Task: estimate the r2SCAN+D3(BJ) result for Ga6 S1 Se5 (space group No. 8).
Answer: computed band gap 1.4 eV

Task: estimate the r2SCAN result for Ca1 Si1 Sr1 (space group No. 131).
Answer: computed band gap 0.4 eV

Task: estimate the LDA result for Pb3SnSe4 (space group R-3m) (-1% biaxial strain in the (0001) plane).
Answer: computed band gap 0.0 eV

Q: What does HSEsol give for Bi2 S2 Sb2 Se3 Te1 (space group No. 8)?
A: The computed band gap is 0.8 eV.

Task: estimate the HSE06 result for Ca2 N2 S1 (space group No. 15) (+0.8% [010] uniaxial strain) (remark: doubtful).
Answer: computed band gap 0.2 eV

Task: estimate the HSE06 result for Ti1 Zn3 (space group No. 194).
Answer: computed band gap 0.0 eV

Q: What does PBEsol give for HgGa4Sb4Te (space group R3m) (+1% uniaxial strain along [11-20])?
A: The computed band gap is 0.0 eV.

Q: What does vdW-DF give for Ba2 S1 Se1 Te2 (space group No. 1) ((001) biaxial strain, ε = +1.2%)?
A: The computed band gap is 0.4 eV.